When SrClBr (space group R3̄m, No. 166) (+1% biaxial strain in the (11-20) plane) is calculated with DFT (LDA), the average volume per atom is 29.0 Å³/atom.
We ran DFT (r2SCAN) on Li₂YRhO₄ (space group P2/m, No. 10) and found that its average volume per atom is 10.5 Å³/atom.